Calculated properties

Formula & Symmetry & Method & Result \\
\hline
tetragonal Mg-Pt-Zn compound MgPt9Zn2 & P4/mmm & r2SCAN & nearest neighbours (Pt–Zn) 2.74 Å; nearest neighbours (Pt–Pt) 2.75 Å; nearest neighbours (Mg–Pt) 2.76 Å \\
orthorhombic Ca-Mg-Zn compound CaMg2Zn & Cmcm & r2SCAN & nearest neighbours (Mg–Zn) 2.76 Å; nearest neighbours (Ca–Zn) 3.22 Å \\
orthorhombic Mg-Ni-Ag compound Mg6Ni2Ag & Immm & r2SCAN & nearest neighbours (Ni–Ni) 2.28 Å; nearest neighbours (Mg–Ni) 2.56 Å; nearest neighbours (Mg–Ag) 2.82 Å \\
monoclinic K2Cd2SnTe4 (potassium cadmium tin telluride) & C2/m & r2SCAN+rVV10 & nearest neighbours (Cd–Te) 2.75 Å; nearest neighbours (Sn–Te) 3.20 Å; nearest neighbours (K–Te) 3.60 Å \\
orthorhombic Ca-Pd-Sn compound Ca2Pd5Sn3 & Cmc2_1 & r2SCAN & nearest neighbours (Pd–Sn) 2.59 Å; nearest neighbours (Ca–Pd) 2.99 Å; nearest neighbours (Ca–Sn) 3.06 Å \\
monoclinic Sr5Ca3CoFe7O24 & Cm & r2SCAN+U & nearest neighbours (Fe–O) 1.87 Å; nearest neighbours (Co–O) 1.92 Å; nearest neighbours (Ca–O) 2.43 Å; nearest neighbours (Sr–O) 2.52 Å \\
tetragonal Sc-Mn-Al compound ScMn2Al5 & I4/mmm & r2SCAN & nearest neighbours (Mn–Al) 2.59 Å; nearest neighbours (Sc–Al) 2.81 Å \\
tetragonal Y-Mg-Pt compound YMg2Pt3 & P4/mmm & r2SCAN & nearest neighbours (Mg–Pt) 2.78 Å; nearest neighbours (Y–Pt) 2.94 Å \\
monoclinic Pb2PtBr8 (lead platinum bromide) & C2/m & r2SCAN+rVV10 & nearest neighbours (Pt–Br) 2.47 Å; nearest neighbours (Pb–Br) 2.79 Å \\
Ag4BrCl2F & Pmn21 & r2SCAN+rVV10 & nearest neighbours (Ag–F) 2.29 Å; nearest neighbours (Ag–Cl) 2.42 Å; nearest neighbours (Ag–Br) 2.70 Å \\
tetragonal Mn-Fe-Sn compound MnFeSn4 & I4/mcm & r2SCAN & nearest neighbours (Fe–Sn) 2.81 Å; nearest neighbours (Mn–Fe) 2.81 Å \\
tetragonal Ca-Y-Pt-Ga compound Ca2YPt4Ga3 & P-4m2 & r2SCAN & nearest neighbours (Pt–Ga) 2.47 Å; nearest neighbours (Y–Pt) 2.76 Å; nearest neighbours (Ca–Ga) 3.20 Å \\
monoclinic RaYb2F8 (radium ytterbium fluoride) & C2/m & r2SCAN & nearest neighbours (Yb–F) 2.22 Å; nearest neighbours (Ra–F) 2.79 Å \\
cubic KI (potassium iodide) & Pm-3m & r2SCAN+rVV10 & nearest neighbours (K–I) 3.67 Å \\
tetragonal SrMgPd5P2 (strontium magnesium palladium phosphide) & P4/mmm & r2SCAN & nearest neighbours (P–P) 2.28 Å; nearest neighbours (Pd–P) 2.42 Å; nearest neighbours (Mg–Pd) 2.79 Å; nearest neighbours (Pd–Pd) 2.79 Å; nearest neighbours (Sr–Pd) 3.16 Å \\
K2Ni3Te4 & Fmmm & r2SCAN+rVV10 & nearest neighbours (Ni–Te) 2.49 Å; nearest neighbours (K–Te) 3.67 Å \\